Computed values

Calculations on Al2TaNbO8 in Cm with r2SCAN yield a lattice constant a of 12.14 Å, a b of 3.773 Å, a length of lattice vector c of 6.471 Å and a β (conventional cell) of 107.7 deg.

With r2SCAN, we obtain for the (001) facet of Ag4Cu3 in No. 139 (12.6 Å slab) a workfunction of 4.20 eV.

With HSE12s+SOC, we obtain for the (010) facet of La3ScO6 in No. 38 (18.7 Å slab) a computed minimum vertical band gap of 4.125 eV.

With HSE06, we obtain for Nb4InC2Bi in No. 187 (remark: doubtful: it includes the strain energy of another functional's geometry) an enthalpy of formation of -0.44 eV atom⁻¹.